Within G0W0 from r²SCAN (with r²SCAN's spin-orbit coupling added), CaI3Na (R-3) is found to have a theoretical smallest direct gap from G0W0 with spin-orbit coupling of 5.91 eV and a theoretical energy difference between the lowest direct and fundamental quasiparticle gaps (G₀W₀ including spin–orbit coupling) of 0.00 eV.

Ca2GePbTe4 (Pm) was studied in G0W0 from r²SCAN (with r²SCAN's spin-orbit coupling added), where its theoretical smallest direct gap from G0W0 with spin-orbit coupling equals 1.04 eV and its theoretical energy difference between the lowest direct and fundamental quasiparticle gaps (G₀W₀ including spin–orbit coupling) equals 0.00 eV.

Within G0W0 from r²SCAN (with r²SCAN's spin-orbit coupling added), silver tantalate (R-3c) is found to have a theoretical smallest direct gap from G0W0 with spin-orbit coupling of 3.64 eV and a theoretical energy difference between the lowest direct and fundamental quasiparticle gaps (G₀W₀ including spin–orbit coupling) of 0.04 eV.

Within G0W0 from r²SCAN (with r²SCAN's spin-orbit coupling added), Cd4BeTe5 (I-4m2) is found to have a theoretical smallest direct gap from G0W0 with spin-orbit coupling of 1.82 eV and a theoretical energy difference between the lowest direct and fundamental quasiparticle gaps (G₀W₀ including spin–orbit coupling) of 0.00 eV.